Simulation summary

DFT (r2SCAN) run on rhombohedral CaZr(SO4)3 [R3c, rhombohedral] finished: K/G = 3.83, longitudinal wave speed cL = 6.19 km s⁻¹, vt = 2.72 km s⁻¹, average sound velocity = 3.07 km s⁻¹, characteristic Debye temperature Θ = 361 K, κL,min = 1.0 W/(m·K)
DFT (r2SCAN) run on monoclinic Nb2PdSe5 [C2/m, monoclinic] finished: occupation n_4d per Pd atom = 9.0, mean energy of the filled palladium 4d states measured from the Fermi level = -2.90 eV, occupation n_4d per Nb atom = 4.1, mean energy of the filled niobium 4d states measured from the Fermi level = -2.95 eV, occupation n_4p per Se atom = 4.3, mean energy of the filled selenium 4p states measured from the Fermi level = -3.25 eV